Compound, Symmetry, System, Functional, Remark, Result, experiment
triclinic lithium calcium borate (LiCaBO3), "P-1, triclinic", -, MACE-MPA-0+D3(BJ) (machine-learned potential), without LO-TO splitting, ω_max(Γ) 1222 cm⁻¹, -
tetragonal Ba2SrInC, "P4/mmm, tetragonal", -, r²SCAN, doubtful: two programs disagree under PBEsol, unit cell dimension a 5.545 angstrom, -
monoclinic MgHg3SSe2Te, "Cm, monoclinic", -, GGA-PBEsol, -, atomic volume 29 Å^3/atom, -
1T-zirconium(IV) telluride, "P-3m1, trigonal", +1.5% uniaxial strain along [1-100], HSE06+D3(BJ), -, calculated Eg 0.0 eV, -
monoclinic BaPdS2O6, "C2/c, monoclinic", -, MACE-MPA-0 (machine-learned potential), -, lowest optical-branch frequency at the BZ center (negative for an imaginary mode) 32.88 cm⁻¹, -
Hf2Zr2C, P-3m1, -, LDA, -, atomic volume 18 Å^3/atom, -
monoclinic Rb2Ag2ThS4, "C2/m, monoclinic", -, PET-OMat-S (machine-learned potential), -, isotropic shear modulus μ (Hill approximation) 15.52 GPa; VRH-averaged elastic modulus E 40.26 GPa; Poisson's ratio (Hill) 0.297; longitudinal sound velocity vl (polycrystalline) 3.250 km s⁻¹; isotropic aggregate VS 1.745 km s⁻¹; θD from elastic constants 193.3 K, -
BaIrSiO6, P312, -1% uniaxial strain along [11-20], vdW-DF-C09, -, calculated Eg 0.0 eV, -
orthorhombic Sc2Co4BCSi2, "Amm2, orthorhombic", -, AM05, -, atomic volume 11 Å^3/atom, -
BP, R-3m, -, HSE06, -, calculated Eg 1.5 eV, BP (F-43m): band gap = 2.0 eV (298 K)
cubic perovskite strontium metasilicate, -, -1.5% uniaxial strain along [110], PBEsol on HSE06 bands+SOC, -, electron mobility averaged over all directions at 300 K 333.0 cm²/(V s); electron mobility along the stress direction at 300 K 327.3 cm²/(V s); average electron mobility perpendicular to the stress at 300 K 335.8 cm²/(V s), -
Y2In2Se, R-3m, -, r²SCAN, -, basal-plane resistivity due to electron-phonon scattering at 300 K 42.35 μΩ cm; phonon resistivity ρph parallel to c at T = 300 K 28.84 μΩ cm; dimensionless electron–phonon coupling λel-ph 0.241; conduction-electron mean free path at 300 K 11.60 nm, -
monoclinic Pb2Sn2Se2STe, "Cm, monoclinic", "+3% biaxial strain in the (001) plane, other dimensions held", HSE06, -, calculated smallest direct gap 0.820 eV; strain energy Es 13.78 meV/atom; ⟨σ∥⟩ (tension positive) 1.930 GPa, -
tetragonal BaMg2As2, "I4/mmm, tetragonal", -, MS2, -, calculated Eg 0.7 eV, -
Sn3As4, P-43m, -, WC, -, atomic volume 27 Å^3/atom, -
orthorhombic CsKPdCl4, "Pmmm, orthorhombic", +3% biaxial strain in the (001) plane, r²SCAN, -, lowest optical-branch frequency at the BZ center (negative for an imaginary mode) 57.10 cm⁻¹; ⟨ε∞⟩ 2.517; static refractive index n(0) averaged over directions 1.587, -
tetragonal germanium(IV) sulfide (GeS2), "I-42d, tetragonal", -, SevenNet-0 (machine-learned potential), -, formation enthalpy -0.3 eV atom⁻¹, "GeS2 (phase not stated): formation enthalpy = -125.4 kJ/mol, or -0.4332 eV/atom (298 K)"
tetragonal CaZnSi3, "I4mm, tetragonal", -, N12, -, atomic volume 17 Å^3/atom, -
orthorhombic Sr2Ru4Ge2AsP, "Amm2, orthorhombic", +2% biaxial strain in the (100) plane, GGA-PBEsol, doubtful, average DOS within approximately ±0.2 eV of the Fermi level 0.452 states/eV per atom, -
tetragonal Cs5AuS2Se, "P4/mmm, tetragonal", -, HLE16, -, calculated Eg 2.4 eV, -
tetragonal CaAg2Ge2, "I4/mmm, tetragonal", -2% uniaxial strain along [110], GGA-PBEsol, -, average DOS within approximately ±0.2 eV of the Fermi level 0.292 states/eV per atom; strain energy Es 1.542 meV/atom; uniaxial stress (tension positive) -1.434 GPa, -
Al3GaN2As2, Cmm2, -, HSE06, -, formation enthalpy -0.5 eV atom⁻¹, -
CaZnSSe, P-4m2, -, PET-OMat-S (machine-learned potential), -, lowest optical-branch frequency at the BZ center (negative for an imaginary mode) 23.66 cm⁻¹, -
tetragonal LaTaGe, "P4/nmm, tetragonal", -, r²SCAN, -, atomic volume 23 Å^3/atom, -
PbCaS2, R-3m, -, evGW@r2SCAN, -, calculated Eg 2.8 eV, -
tetragonal Nb2RuCu, "P4/mmm, tetragonal", -, HISS, -, atomic volume 15 Å^3/atom, -
AgPt, P4/nmm, on the lattice of RuPt, GGA-PBEsol, -, average DOS within approximately ±0.2 eV of the Fermi level 0.782 states/eV per atom; average electron speed at the Fermi level 4.519 10⁵ m/s, -
hexagonal WSnS2Se2, "P-6m2, hexagonal", -, RPA@r2SCAN, -, formation enthalpy -0.4 eV atom⁻¹, -
tetragonal Ag4SnSb, "P4mm, tetragonal", -, HSE06, -, atomic volume 21 Å^3/atom, -
orthorhombic Mo2IrCuAl2, "F222, orthorhombic", -, r2SCAN+SOC, -, formation enthalpy -0.2 eV atom⁻¹, -
Sc3HgGa2, P4/mmm, -, GGA-PBEsol, -, lowest optical-branch frequency at the BZ center (negative for an imaginary mode) 69.44 cm⁻¹, -
tetragonal Ca4AsSeSCl, "I-4m2, tetragonal", -, HSE06, doubtful: it includes the strain energy of another functional's geometry, enthalpy of mixing ΔH_mix from the I4/mmm end members Ca4AsS2Cl and Ca4AsSe2Cl 1.383 meV/atom, -